DFT results

the RuP2O7 (0 1 1) surface [P-1] (top layer a half layer of O, then P, a half layer of O and 2 O) was studied in DFT (r2SCAN), where its moment within spheres of topmost atoms (Ru) equals 1.08 μB.
The (101) surface of TmCo2B2C [I4/mmm] (ending in half a plane of Tm over Co) was studied in DFT (r2SCAN) (remark: 4f moments left out), where its moment within spheres of topmost atoms (Co) equals 1.42 μB.
Within r2SCAN+rVV10, the C8H18Cu3N12O6S2 (1 0 -1) surface [P-1] (top layer N, then CuHO) is found to have a moment within spheres of topmost atoms (Cu) of 0.53 μB.
The (10-1) surface of FeGe2 [C2/m] (ending in Ge over Ge and Fe) was studied in DFT (r2SCAN), where its moment within spheres of topmost atoms (Fe) equals 1.72 μB.
Within r2SCAN+U, the VAlO3 (0 0 1) surface [P-1] (top layer V, then 3 O) is found to have a moment within spheres of topmost atoms (V) of 1.30 μB.
Within DFT (r2SCAN), the full-Heusler SnMnCo2 (1 1 0) surface (top layer SnMnCo2, then SnMnCo2) is found to have a moment within spheres of topmost atoms (Co) of 1.61 μB and a moment within spheres of topmost atoms (Mn) of 3.62 μB.
Within DFT (r2SCAN), the (111) surface of VOs [Pm-3m] (ending in half a plane of Os over V) is found to have a moment within spheres of topmost atoms (V) of 1.04 μB.
Within DFT (r2SCAN), the (111) surface of RbOs2O6 [Fd-3m] (ending in half a plane of Os over Rb) is found to have a moment within spheres of topmost atoms (Os) of 0.73 μB.
the PtRuCoNb (1 1 1) surface [Pmmm] (top layer PtRuCoNb, then PtRuCoNb) was studied in DFT (r2SCAN), where its moment within spheres of topmost atoms (Co) equals 1.83 μB.
Within DFT (r2SCAN), the (001) surface of Y2FeGaC [P4/mmm] (ending in half a plane of FeGa over Y2C) is found to have a moment within spheres of topmost atoms (Fe) of 2.48 μB.
Within DFT (r2SCAN), the Pd3V2 (1 0 3) surface [I4/mmm] (top layer Pd, then V, Pd and V) is found to have a moment within spheres of topmost atoms (V) of 1.98 μB.
the GaAuV (1 0 0) surface [P4/nmm] (top layer a half layer of GaAuV, then GaAuV) was studied in DFT (r2SCAN), where its moment within spheres of topmost atoms (V) equals 2.31 μB.
The (10-1) surface of RbVP2S7 [C2] (ending in S over P, S, S and RbVS) was studied in r2SCAN+rVV10, where its moment within spheres of topmost atoms (V) equals 1.64 μB.
Within DFT (r2SCAN), the Mn2Tm (10-10) surface [P6_3/mmc] (top layer Tm2Mn, then Mn) (remark: 4f moments left out) is found to have a moment within spheres of topmost atoms (Mn) of 4.05 μB.
Within DFT (r2SCAN), the PtNi3 (0 0 1) surface [Pmmm] (top layer a half layer of Ni, then Ni and Pt) is found to have a moment within spheres of topmost atoms (Ni) of 0.98 μB and a moment within spheres of topmost atoms (Pt) of 0.36 μB.
The (10-10) surface of GaVO3 [P63/mmc] (ending in GaO2 over V2O2) was studied in r2SCAN+U, where its moment within spheres of topmost atoms (V) equals 1.59 μB.
the ZrCu2F8 (0 1 3) surface [I222] (top layer F, then F and F) was studied in DFT (r2SCAN), where its moment within spheres of topmost atoms (Cu) equals 0.76 μB.
The (101) surface of ThCr2Ge2 [I4/mmm] (ending in Ge over Cr) was studied in DFT (r2SCAN), where its moment within spheres of topmost atoms (Cr) equals 3.33 μB.
the CoSc2 (2 1 1) surface [I4/mcm] (top layer Co, then Sc) was studied in DFT (r2SCAN), where its moment within spheres of topmost atoms (Co) equals 0.03 μB.
Within DFT (r2SCAN), the IrCoSr3O6 (01-12) surface [R-3c] (top layer a half layer of SrCo, then O) is found to have a moment within spheres of topmost atoms (Co) of 2.09 μB.
Within r2SCAN+U, the GaInNiF6 (0001) surface [P312] (top layer a half layer of In, then 3 F) is found to have a moment within spheres of topmost atoms (Ni) of 1.75 μB.
The (1 1 0) face of manganese mononitride (MnN) [F-43m] (top layer MnN, then MnN) was studied in DFT (r2SCAN), where its moment within spheres of topmost atoms (Mn) equals 2.42 μB.
Within DFT (r2SCAN), the (0 1 1) face of cobalt monogermanide (CoGe) [Pnma] (top layer Ge, then Co) is found to have a moment within spheres of topmost atoms (Co) of 1.04 μB.
Within r2SCAN+U, the (2 0 -1) face of mawbyite (PbFe2As2O10H2) (top layer a half layer of PbFe2, then 2 O) is found to have a moment within spheres of topmost atoms (Fe) of 3.70 μB.